trigonal Ni$_{2}$Al$_{3}$ in P$\bar{3}$m1, V_Ni–N complex, N coordinated by 4 Al, vacancy formation energy included, N from NH$_{3}$ releasing H$_{2}$, removed Ni referenced to elemental Ni by r²SCAN+rVV10 on rescaled r²SCAN geometries (remark: not checked against measurements) → solution energy without ZPE correction 2.44 eV, impurity solution energy after r2SCAN zero-point correction 2.01 eV